Computed values

We ran RPBE on rescaled r²SCAN geometries on N trapped at a vacancy in Nb (Im-3m) (vacancies in equilibrium, under 1 bar each of NH3 and H2, if no compound forms) (remark: not checked against measurements; beyond the dilute limit, so only a formal value) and found that its log₁₀ solubility of N (N/host atomic ratio) at 800 °C is -0.9.

When nitrogen in an interstitial position (N_i) in hexagonal Ru (elemental ruthenium) (P63/mmc) (p(NH3) = p(H2) = 1 bar, assuming no compound formation) is calculated with PBEsol on rescaled r²SCAN geometries (remark: the same calculation in r2SCAN missed its lab check on heats of solution), the log₁₀ solubility of N (N/host atomic ratio) at 100 °C is -32.4, the log₁₀ solubility of N (N/host atomic ratio) at 400 °C is -17.4 and the log₁₀ solubility of N (N/host atomic ratio) at 800 °C is -10.2.